Task: estimate the PBEsol result for Ta2Nb2CN3 [C2/m, no. 12].
Answer: V/N 10.5 Å³ per atom